Computed values

| compound | space group | theory | result |
|---|---|---|---|
| IrSF | P3m1 | rVV10 | elastic tensor component C13 33.29 GPa; elastic tensor component C33 51.85 GPa; elastic tensor component C44 20.84 GPa; Poisson's ratio from the Hill-averaged bulk and shear moduli 0.264 |
| HfIn2Tl | I-4m2 | PBEsol | elastic tensor component C13 52.36 GPa; elastic tensor component C33 131.5 GPa; elastic tensor component C44 41.02 GPa; Poisson's ratio from the Hill-averaged bulk and shear moduli 0.285; longitudinal wave velocity of the polycrystalline aggregate 3.451 km s⁻¹; transverse sound velocity v_t of the polycrystalline aggregate 1.892 km s⁻¹ |
| MgScTa | P3m1 | HSE06 | elastic tensor component C13 22.15 GPa; elastic tensor component C33 192.5 GPa; elastic tensor component C44 38.38 GPa; Poisson's ratio from the Hill-averaged bulk and shear moduli 0.284; longitudinal wave velocity of the polycrystalline aggregate 4.675 km s⁻¹; transverse sound velocity v_t of the polycrystalline aggregate 2.567 km s⁻¹ |
| Ni2CuAl | P4/mmm | HSE06 | elastic tensor component C13 158.3 GPa; elastic tensor component C33 212.4 GPa; elastic tensor component C44 134.0 GPa; Poisson's ratio from the Hill-averaged bulk and shear moduli 0.304; longitudinal wave velocity of the polycrystalline aggregate 6.052 km s⁻¹; transverse sound velocity v_t of the polycrystalline aggregate 3.214 km s⁻¹ |
| SrAg2O2 | I41/amd | LDA+U | elastic tensor component C13 83.58 GPa; elastic tensor component C33 251.0 GPa; elastic tensor component C44 13.27 GPa; Poisson's ratio from the Hill-averaged bulk and shear moduli 0.379 |
| ZrAgAl2 | P4/mmm | PBEsol | elastic tensor component C13 82.98 GPa; elastic tensor component C33 169.6 GPa; elastic tensor component C44 79.68 GPa; Poisson's ratio from the Hill-averaged bulk and shear moduli 0.263; longitudinal wave velocity of the polycrystalline aggregate 5.758 km s⁻¹; transverse sound velocity v_t of the polycrystalline aggregate 3.263 km s⁻¹ |
| ZrGaAl2 | I4/mmm | vdW-DF3-opt1 | elastic tensor component C13 44.09 GPa; elastic tensor component C33 204.2 GPa; elastic tensor component C44 83.92 GPa; Poisson's ratio from the Hill-averaged bulk and shear moduli 0.198; longitudinal wave velocity of the polycrystalline aggregate 6.460 km s⁻¹; transverse sound velocity v_t of the polycrystalline aggregate 3.963 km s⁻¹ |
| Pb2GaNbO6 | P4/mmm | PBEsol | elastic tensor component C13 116.2 GPa; elastic tensor component C33 270.6 GPa; elastic tensor component C44 88.17 GPa; Poisson's ratio from the Hill-averaged bulk and shear moduli 0.279; longitudinal wave velocity of the polycrystalline aggregate 5.814 km s⁻¹; transverse sound velocity v_t of the polycrystalline aggregate 3.217 km s⁻¹ |
| TaMoGa | I4mm | HSE06 | elastic tensor component C13 134.4 GPa; elastic tensor component C33 377.5 GPa; elastic tensor component C44 106.8 GPa; Poisson's ratio from the Hill-averaged bulk and shear moduli 0.274; longitudinal wave velocity of the polycrystalline aggregate 5.463 km s⁻¹; transverse sound velocity v_t of the polycrystalline aggregate 3.048 km s⁻¹ |
| MoPt2Au | P4/mmm | HSE12s | elastic tensor component C13 186.4 GPa; elastic tensor component C33 302.5 GPa; elastic tensor component C44 82.01 GPa; Poisson's ratio from the Hill-averaged bulk and shear moduli 0.342; longitudinal wave velocity of the polycrystalline aggregate 4.311 km s⁻¹; transverse sound velocity v_t of the polycrystalline aggregate 2.113 km s⁻¹ |
| Ti3Si4C7 | R3m | PBEsol | elastic tensor component C13 97.27 GPa; elastic tensor component C33 402.8 GPa; elastic tensor component C44 10.62 GPa; Poisson's ratio from the Hill-averaged bulk and shear moduli 0.374 |
| BaRuPb2O6 | R-3 | PBEsol | elastic tensor component C13 47.85 GPa; elastic tensor component C33 113.9 GPa; elastic tensor component C44 27.29 GPa; max. atomic spin moment m_s 0.889 μB; Poisson's ratio from the Hill-averaged bulk and shear moduli 0.379; longitudinal wave velocity of the polycrystalline aggregate 3.610 km s⁻¹ |
| Ba4N2FI | R-3m | HSE06 | elastic tensor component C13 26.32 GPa; elastic tensor component C33 72.16 GPa; elastic tensor component C44 18.75 GPa; Poisson's ratio from the Hill-averaged bulk and shear moduli 0.297; longitudinal wave velocity of the polycrystalline aggregate 3.560 km s⁻¹; transverse sound velocity v_t of the polycrystalline aggregate 1.914 km s⁻¹ |
| Sc3In3GaN7 | R3m | PBEsol | elastic tensor component C13 99.82 GPa; elastic tensor component C33 384.2 GPa; elastic tensor component C44 100.1 GPa; Poisson's ratio from the Hill-averaged bulk and shear moduli 0.259; longitudinal wave velocity of the polycrystalline aggregate 7.252 km s⁻¹; transverse sound velocity v_t of the polycrystalline aggregate 4.138 km s⁻¹ |
| AgCuCo2O4 | P-6m2 | r2SCAN | elastic tensor component C13 122.5 GPa; elastic tensor component C33 485.4 GPa; elastic tensor component C44 24.95 GPa; Poisson's ratio from the Hill-averaged bulk and shear moduli 0.350; longitudinal wave velocity of the polycrystalline aggregate 6.303 km s⁻¹; transverse sound velocity v_t of the polycrystalline aggregate 3.024 km s⁻¹ |
| NaLiTa2S4 | P-3m1 | LDA+SOC | elastic tensor component C13 46.47 GPa; elastic tensor component C33 149.5 GPa; elastic tensor component C44 53.47 GPa; Poisson's ratio from the Hill-averaged bulk and shear moduli 0.225; longitudinal wave velocity of the polycrystalline aggregate 5.141 km s⁻¹; transverse sound velocity v_t of the polycrystalline aggregate 3.062 km s⁻¹ |
| Sr2PtCu | R3m | PBEsol | elastic tensor component C13 10.12 GPa; elastic tensor component C33 28.69 GPa; elastic tensor component C44 5.31 GPa; Poisson's ratio from the Hill-averaged bulk and shear moduli 0.319; longitudinal wave velocity of the polycrystalline aggregate 2.712 km s⁻¹; transverse sound velocity v_t of the polycrystalline aggregate 1.399 km s⁻¹ |
| KLi6PO6 | R-3m | PBEsol | elastic tensor component C13 47.97 GPa; elastic tensor component C33 235.4 GPa; elastic tensor component C44 73.22 GPa; Poisson's ratio from the Hill-averaged bulk and shear moduli 0.236; longitudinal wave velocity of the polycrystalline aggregate 8.304 km s⁻¹; transverse sound velocity v_t of the polycrystalline aggregate 4.880 km s⁻¹ |
| Ti2Pt2GeSi | P-4m2 | PBEsol | elastic tensor component C13 144.0 GPa; elastic tensor component C33 235.8 GPa; elastic tensor component C44 91.12 GPa; Poisson's ratio from the Hill-averaged bulk and shear moduli 0.325; longitudinal wave velocity of the polycrystalline aggregate 5.273 km s⁻¹; transverse sound velocity v_t of the polycrystalline aggregate 2.686 km s⁻¹ |
| CaAgSbO4 | I-4 | PBEsol | elastic tensor component C13 41.93 GPa; elastic tensor component C33 36.53 GPa; elastic tensor component C44 5.64 GPa; Poisson's ratio from the Hill-averaged bulk and shear moduli 0.454; longitudinal wave velocity of the polycrystalline aggregate 3.235 km s⁻¹; transverse sound velocity v_t of the polycrystalline aggregate 0.938 km s⁻¹ |
| La2IrAg | P4/mmm | HSE06 | elastic tensor component C13 62.76 GPa; elastic tensor component C33 118.1 GPa; elastic tensor component C44 23.75 GPa; Poisson's ratio from the Hill-averaged bulk and shear moduli 0.352; longitudinal wave velocity of the polycrystalline aggregate 3.447 km s⁻¹; transverse sound velocity v_t of the polycrystalline aggregate 1.647 km s⁻¹ |
| BaTaN2 | R-3m | optB88-vdW | elastic tensor component C13 87.22 GPa; elastic tensor component C33 291.3 GPa; elastic tensor component C44 103.8 GPa; Poisson's ratio from the Hill-averaged bulk and shear moduli 0.227; longitudinal wave velocity of the polycrystalline aggregate 5.647 km s⁻¹; transverse sound velocity v_t of the polycrystalline aggregate 3.358 km s⁻¹ |
| RbLiZnO2 | P3m1 | PBEsol | elastic tensor component C13 39.36 GPa; elastic tensor component C33 155.6 GPa; elastic tensor component C44 39.48 GPa; Poisson's ratio from the Hill-averaged bulk and shear moduli 0.257; longitudinal wave velocity of the polycrystalline aggregate 5.239 km s⁻¹; transverse sound velocity v_t of the polycrystalline aggregate 2.995 km s⁻¹ |
| Zr2AgIn | P4/mmm | HSE06 | elastic tensor component C13 91.28 GPa; elastic tensor component C33 138.6 GPa; elastic tensor component C44 66.45 GPa; Poisson's ratio from the Hill-averaged bulk and shear moduli 0.338; longitudinal wave velocity of the polycrystalline aggregate 4.387 km s⁻¹; transverse sound velocity v_t of the polycrystalline aggregate 2.172 km s⁻¹ |
| BeMg3S2Te2 | R3m | PBEsol | elastic tensor component C13 31.91 GPa; elastic tensor component C33 91.61 GPa; elastic tensor component C44 11.68 GPa; Poisson's ratio from the Hill-averaged bulk and shear moduli 0.345; longitudinal wave velocity of the polycrystalline aggregate 4.673 km s⁻¹; transverse sound velocity v_t of the polycrystalline aggregate 2.275 km s⁻¹ |
| YInSe3 | R3m | rev-vdW-DF2 | elastic tensor component C13 17.47 GPa; elastic tensor component C33 48.55 GPa; elastic tensor component C44 12.89 GPa; Poisson's ratio from the Hill-averaged bulk and shear moduli 0.282 |
| MgCd2Hg2S5 | R3m | PBEsol | elastic tensor component C13 42.62 GPa; elastic tensor component C33 91.91 GPa; elastic tensor component C44 14.54 GPa; Poisson's ratio from the Hill-averaged bulk and shear moduli 0.372; longitudinal wave velocity of the polycrystalline aggregate 3.873 km s⁻¹; transverse sound velocity v_t of the polycrystalline aggregate 1.750 km s⁻¹ |
| RbLi2ScAs2 | P-3m1 | SG4 | elastic tensor component C13 18.34 GPa; elastic tensor component C33 49.96 GPa; elastic tensor component C44 17.82 GPa; Poisson's ratio from the Hill-averaged bulk and shear moduli 0.222; longitudinal wave velocity of the polycrystalline aggregate 4.273 km s⁻¹; transverse sound velocity v_t of the polycrystalline aggregate 2.554 km s⁻¹ |
| SrCa2Se3 | P-3m1 | r2SCAN | elastic tensor component C13 31.44 GPa; elastic tensor component C33 86.11 GPa; elastic tensor component C44 40.11 GPa; Poisson's ratio from the Hill-averaged bulk and shear moduli 0.224; longitudinal wave velocity of the polycrystalline aggregate 4.830 km s⁻¹; transverse sound velocity v_t of the polycrystalline aggregate 2.882 km s⁻¹ |
| CsBrCl2 | R-3m | r2SCAN | elastic tensor component C13 3.18 GPa; elastic tensor component C33 41.25 GPa; elastic tensor component C44 4.62 GPa; Poisson's ratio from the Hill-averaged bulk and shear moduli 0.278; longitudinal wave velocity of the polycrystalline aggregate 2.525 km s⁻¹; transverse sound velocity v_t of the polycrystalline aggregate 1.401 km s⁻¹ |
| Zn2GeSiN4 | I-42m | PBEsol | elastic tensor component C13 149.2 GPa; elastic tensor component C33 295.7 GPa; elastic tensor component C44 139.9 GPa; Poisson's ratio from the Hill-averaged bulk and shear moduli 0.272; longitudinal wave velocity of the polycrystalline aggregate 7.838 km s⁻¹; transverse sound velocity v_t of the polycrystalline aggregate 4.384 km s⁻¹ |
| TiMoNi | I4mm | PBEsol | elastic tensor component C13 154.4 GPa; elastic tensor component C33 329.1 GPa; elastic tensor component C44 79.49 GPa; orientationally averaged unscreened plasma frequency 4.186 eV; unscreened plasma energy in the basal plane 4.259 eV; Drude ħω_p (c-axis component) 4.036 eV |